DFT results

an extra Ir atom in amorphous Zr41Si11N48 (relaxed from the largest voids, mean over sites) was studied in DFT (r2SCAN) (remark: this method missed its lab check; a learned potential made the glass; single hops understate the barrier to diffusion), where its minimum single-hop barrier equals 1.31 eV and its solution energy at the saddle point of the lowest-barrier hop, relative to bulk Ir equals 1.12 eV.

Within DFT (r2SCAN), an excess Al atom in non-crystalline Ta39Al14N47 (largest interstitial voids as initial sites, relaxed, arithmetic mean over sites) (remark: this method missed its lab check; a learned potential made the glass; single hops understate the barrier to diffusion) is found to have a minimum single-hop barrier of 1.31 eV and a solution energy at the saddle point of the lowest-barrier hop, relative to bulk Al of 2.16 eV.

Within DFT (r2SCAN), an excess Pt atom in non-crystalline Ti42C17N41 (largest interstitial voids as initial sites, relaxed, arithmetic mean over sites) (remark: this method missed its lab check; a learned potential made the glass; the glass settled further at some sites; some hops end in hardly any well; single hops understate the barrier to diffusion) is found to have a minimum single-hop barrier of 1.03 eV and a solution energy at the saddle point of the lowest-barrier hop, relative to bulk Pt of 1.44 eV.

an excess Ti atom in non-crystalline Ti35Al15N50 (largest interstitial voids as initial sites, relaxed, arithmetic mean over sites) was studied in DFT (r2SCAN) (remark: this method missed its lab check; a learned potential made the glass; the glass settled further at some sites; some hops end in hardly any well; some hops don't start from their lowest state; single hops understate the barrier to diffusion), where its minimum single-hop barrier equals 2.07 eV and its solution energy at the saddle point of the lowest-barrier hop, relative to bulk Ti equals 0.96 eV.

an extra Ir atom in amorphous Ta40W35Si25 (relaxed from the largest voids, mean over sites) was studied in RPBE on r²SCAN geometries (remark: the same calculation in r2SCAN missed its lab check; a learned potential made the glass; other atoms move most in some hops; the glass settled further at some sites; single hops understate the barrier to diffusion), where its minimum single-hop barrier equals 1.21 eV and its solution energy at the saddle point of the lowest-barrier hop, relative to bulk Ir equals 0.82 eV.

an extra Ru atom in amorphous W36Si14N50 (relaxed from the largest voids, mean over sites) was studied in PBEsol on r²SCAN geometries (remark: the same calculation in r2SCAN missed its lab check; a learned potential made the glass; the glass settled further at some sites; single hops understate the barrier to diffusion), where its minimum single-hop barrier equals 1.03 eV and its solution energy at the saddle point of the lowest-barrier hop, relative to bulk Ru equals 1.71 eV.

an excess In atom in non-crystalline TaN (largest interstitial voids as initial sites, relaxed, arithmetic mean over sites) was studied in RPBE on r²SCAN geometries (remark: the same calculation in r2SCAN missed its lab check; a learned potential made the glass; single hops understate the barrier to diffusion), where its minimum single-hop barrier equals 3.21 eV and its solution energy at the saddle point of the lowest-barrier hop, relative to bulk In equals 5.24 eV.

an extra Li atom in amorphous Ta2N (relaxed from the largest voids, mean over sites) was studied in PBEsol on r²SCAN geometries (remark: the same calculation in r2SCAN missed its lab check; a learned potential made the glass; the glass settled further at some sites; other atoms move most in some hops; single hops understate the barrier to diffusion), where its minimum single-hop barrier equals 1.41 eV and its solution energy at the saddle point of the lowest-barrier hop, relative to bulk Li equals 1.12 eV.

Within DFT (r2SCAN), an excess Ta atom in non-crystalline Ta50Si20N30 (largest interstitial voids as initial sites, relaxed, arithmetic mean over sites) (remark: this method missed its lab check; a learned potential made the glass; other atoms move most in some hops; some hops don't start from their lowest state; single hops understate the barrier to diffusion) is found to have a minimum single-hop barrier of 1.85 eV and a solution energy at the saddle point of the lowest-barrier hop, relative to bulk Ta of 1.89 eV.

an extra Sb atom in amorphous Ta36Si14N50 (relaxed from the largest voids, mean over sites) was studied in PBEsol on r²SCAN geometries (remark: the same calculation in r2SCAN missed its lab check; a learned potential made the glass; the glass settled further at some sites; other atoms move most in some hops; single hops understate the barrier to diffusion), where its minimum single-hop barrier equals 1.70 eV and its solution energy at the saddle point of the lowest-barrier hop, relative to bulk Sb equals 3.29 eV.

Within RPBE on r²SCAN geometries, an excess In atom in non-crystalline Ru50Ta50 (largest interstitial voids as initial sites, relaxed, arithmetic mean over sites) (remark: the same calculation in r2SCAN missed its lab check; a learned potential made the glass; some hops don't start from their lowest state; single hops understate the barrier to diffusion) is found to have a minimum single-hop barrier of 1.55 eV.

Within PBEsol on r²SCAN geometries, an excess Au atom in non-crystalline TaN (largest interstitial voids as initial sites, relaxed, arithmetic mean over sites) (remark: the same calculation in r2SCAN missed its lab check; a learned potential made the glass; a lower path may be missing; single hops understate the barrier to diffusion) is found to have a minimum single-hop barrier of 3.14 eV and a solution energy at the saddle point of the lowest-barrier hop, relative to bulk Au of 3.59 eV.

an extra Ga atom in amorphous Ta4N5 (relaxed from the largest voids, mean over sites) was studied in PBEsol on r²SCAN geometries (remark: the same calculation in r2SCAN missed its lab check; a learned potential made the glass; the glass settled further at some sites; some hops end in hardly any well; other atoms move most in some hops; some hops don't start from their lowest state; single hops understate the barrier to diffusion), where its minimum single-hop barrier equals 1.08 eV and its solution energy at the saddle point of the lowest-barrier hop, relative to bulk Ga equals 1.95 eV.

an excess B atom in non-crystalline Ru50Ta50 (largest interstitial voids as initial sites, relaxed, arithmetic mean over sites) was studied in RPBE on r²SCAN geometries (remark: the same calculation in r2SCAN missed its lab check; a learned potential made the glass; single hops understate the barrier to diffusion), where its minimum single-hop barrier equals 1.04 eV.

Within PBEsol on r²SCAN geometries, an extra Cu atom in amorphous Ti37Al27C36 (relaxed from the largest voids, mean over sites) (remark: the same calculation in r2SCAN missed its lab check; a learned potential made the glass; other atoms move most in some hops; single hops understate the barrier to diffusion) is found to have a minimum single-hop barrier of 1.08 eV and a solution energy at the saddle point of the lowest-barrier hop, relative to bulk Cu of 0.81 eV.

Within RPBE on r²SCAN geometries, an excess Si atom in non-crystalline W36Si14N50 (largest interstitial voids as initial sites, relaxed, arithmetic mean over sites) (remark: the same calculation in r2SCAN missed its lab check; a learned potential made the glass; a lower path may be missing; other atoms move most in some hops; some hops don't start from their lowest state; single hops understate the barrier to diffusion) is found to have a minimum single-hop barrier of 1.06 eV and a solution energy at the saddle point of the lowest-barrier hop, relative to bulk Si of 1.36 eV.